P/W2N(001) (single adatom, clean surface, tetragonal β-Mo2N structure type) was studied in r2SCAN+rVV10 (remark: not checked against measurements; the slab's magnetism may be an artefact; the surface is metastable, as it has a lower form), where its adsorption energy from the free atom (negative if bound) equals -6.125 eV.